Computed values

r²SCAN on r²SCAN+rVV10 geometries predicts that a C atom (bonded to 3 H and C; one of 3 alike) of intact adsorbed NEt3 on Ru(0001) (clean surface) (areal coverage of 0.99 per square nanometer) (remark: the hole is probably overscreened in this small cell; a charge-transfer final state, so the main line may lie higher) has a Bader charge of C (with the core hole, counting its charge) of -1.10 e and an adsorbate's gain of Bader electrons with the core hole (which overstates the charge transfer) of 0.45. harmonic transition-state theory on RPBE//rev-vdW-DF2 gives H2* + F* → HF* + H* on Mo(110) (10.7 F/nm² precoverage) (A = 1.12 nm²) (remark: an adsorbed state may be short-lived; the layer rearranges into a higher form than its reference, and a lower one may exist; the layer has a lower arrangement that the search missed) a log10 of the forward rate constant in s⁻¹ (200 °C, per site at unit coverages) of 1.9, a log10 of the forward rate constant in s⁻¹ (300 °C, per site at unit coverages) of 3.9 and a log10 of the forward rate constant in s⁻¹ (400 °C, per site at unit coverages) of 5.2. r²SCAN+rVV10 gives a rutile TiO2/GeO2 (110) superlattice (1 and 1 cation planes in turn, stress-free, space group Pmmm) (remark: not checked against measurements) a share of O in the valence band edge of 0.99, a share of Ti in the conduction band edge of 0.65, a share of Ge in the conduction band edge of 0.21 and a share of O in the conduction band edge of 0.14. rev-vdW-DF2//r²SCAN+rVV10 gives the reaction Si3H8(g) → SiH(SiH3)2* + H* (dissociative adsorption) at the two atoms of one dimer (bare Ge and bare Ge) on otherwise H-saturated Ge(001)(2×1) (surface supercell of 2.56 nm²) (remark: not checked against measurements) an adsorption energy before reaction (negative if bound) of -0.56 eV and a reaction energy (from the separated reactants to the product) of -1.61 eV. r²SCAN+rVV10 + spin-orbit coupling gives vanadium on W's site beside O on Se's site in free-standing monolayer 2H-WSe2 (remark: such values missed their lab check) a transition level above valence band (0/-1) of 0.38 eV, a transition level below conduction band (0/-1) of 1.03 eV and a transition level relative to the vacuum level (0/-1) of -4.71 eV. DD-r²SCAN gives substitutional palladium on the silicon site in zinc-blende SiGe (ordered compound, not a random alloy, M_tot(q = -1) = 1 μB, M_tot(q = -2) = 0 μB) (remark: the spin is unsure; such values missed their lab check) a vertical photoionization energy (electron release from charge -2) of 0.20 eV and a vertical emission energy if radiative (hole capture at charge -2) of 0.90 eV. transition-state theory on ωB97M(2)//PBE0-D3(BJ) gives the gas-phase reaction Zr(MeCp)2Me(OMe) + HF → Zr(MeCp)2MeF + MeOH (remark: not checked against measurements; the reactants first form a complex; the barrier from the reactants' complex may be much higher) a log10 of the rate per molecule in s⁻¹ under 100 Pa of the co-reactant (200 °C) of 4.8, a log10 of the rate per molecule in s⁻¹ under 100 Pa of the co-reactant (300 °C) of 4.3 and a log10 of the rate per molecule in s⁻¹ under 100 Pa of the co-reactant (400 °C) of 4.0. RPBE on r²SCAN+rVV10 geometries predicts that one Ag adatom on free-standing monolayer 1H-MoS2 with one Mo replaced by Re (remark: not checked against measurements) has a barrier to pass through the sheet from where it lands of 6.01 eV. HSE06 on r²SCAN geometries gives an O atom (bonded to 1 In and 2 Ga at 1.81 to 2.08 Å) in amorphous In-Ga oxide (In:Ga = 2:1) (defect-free, quenched sample 1) (remark: such values missed their lab check; a learned potential made the glass) a quadrupole coupling C_Q of ¹⁷O of 4.99 MHz. r²SCAN+rVV10 gives tricarbonyl(2,3-dimethylbutadiene)ruthenium adsorbed on a full inhibitor layer of acetic acid (bound by AcOH + NH2* → C2H3O2* + NH3; 4.3 per nm²), less one molecule per cell, on a-Si3N4 with 4.3 NH2/nm² and 4.3 NH/nm² (supercell area of 1.16 nm²) (remark: not checked against measurements; one patch of a glass that a learned potential made; the slab has a lower form) a molecular adsorption energy (negative if bound) of -0.78 eV. r²SCAN+rVV10 gives the reaction PH2(tBu) → C4H10P* + H* (by P-H scission, with the H going to the surface's O, opening one of the surface's Si-O bonds; PH2(tBu) = (tert-butyl)phosphine) on amorphous SiO2 surface with an OH density of 4.1 nm⁻² (supercell area of 1.45 nm²) (remark: one patch of a glass that a learned potential made; the slab has a lower form) a length of the new H-O bond in the product of 0.98 Å and a length of the new P-Si bond in the product of 2.24 Å. PBEsol predicts that a zirconium-site vacancy in Al3Zr in #139 (ZrAl3 prototype, tI16) (remark: the same calculation in r2SCAN missed its lab check on diffusion in compounds) has a migration barrier (in the basal plane) of 3.45 eV and an activation energy of diffusion, formation plus migration (in the basal plane, stoichiometric crystal at 300 °C) of 5.03 eV. r²SCAN + defect scattering theory gives antisite hafnium on the silicon sublattice in HfSi in #62 (remark: not checked against measurements; only the initial slope, as a whole at.% may add far less; spin-orbit coupling would change it) a residual resistivity in the dilute limit (averaged over directions) of 169 μΩ cm per at.%, a residual resistivity in the dilute limit (along a) of 167 μΩ cm per at.%, a residual resistivity in the dilute limit (along b) of 159 μΩ cm per at.% and a residual resistivity in the dilute limit (along c) of 181 μΩ cm per at.%. RPBE + a Boltzmann size-effect model gives α-Ti3SiC2 (grain-boundary-free, perfectly rough surfaces (p = 0), orientationally averaged) (remark: not checked against measurements; its bulk resistivity comes from a calculation that missed its lab check) a square-wire resistivity at 295 K (5 nm wide) of 51.4 μΩ cm, a square-wire resistivity at 295 K (10 nm wide) of 35.0 μΩ cm, a square-wire resistivity at 295 K (20 nm wide) of 26.8 μΩ cm and a square-wire resistivity at 295 K (50 nm wide) of 22.1 μΩ cm. DD-PBE0 on HSE06 geometries predicts that C on O's site next to N on O's site in monoclinic HfO2 in P21/c (charge +2, spin 1/2, on the O site with 3 Hf at a mean 2.08 Å and the O site with 3 Hf at a mean 2.08 Å, about C1 symmetry, nucleus: C with 1 N at 1.24 Å and 2 Hf at 2.27 to 2.38 Å, part of the defect and with the most spin) has an isotropic ¹³C hyperfine coupling a of 18.8 MHz, an axial ¹³C hyperfine coupling b (A∥ = a + 2b) of 40.2 MHz and a net spin on the atom (in its Voronoi cell) of 0.413 electrons. r²SCAN+rVV10 gives Si-doped monoclinic Hf0.5Zr0.5O2 (P21/c) with 6.25% of cation sites substituted (coherent with the (111) plane of the polar phase at -3% biaxial strain, in its own most stable orientation, one SQS supercell (Hf15Zr15Si2O64)) (remark: the monoclinic phase is strongly distorted) an effective coordination number of Si of 4.9, a mean bond length of Si of 1.736 Å, an effective coordination number of Hf of 6.3, a mean bond length of Hf of 2.105 Å, an effective coordination number of Zr of 6.3 and a mean bond length of Zr of 2.116 Å.